Calculated properties

formula & system & method & remark & Arrhenius activation energy of the reaction from the adsorbed state (250 °C) [eV] & log10 of the prefactor of the reaction from the adsorbed state in s⁻¹ (250 °C) & log10 of the rate constant of the reaction from the adsorbed state in s⁻¹ (250 °C) & log10 of the reaction probability per collision (250 °C) \\
\hline
TiN(111), with a full layer of O in the places of the next N, and H on one O in three & reaction O-H* + Hf(OiPr)4 → O-Hf(OiPr)3* + iPrOH (Hf(OiPr)4 = tetraisopropoxohafnium), 1.62 nm² cell, gas at 10 Pa & transition-state theory on r²SCAN+rVV10 & this method missed its lab check on sticking probabilities; a lower path may exist & 0.09 & 12.4 & 11.5 & 0.0 \\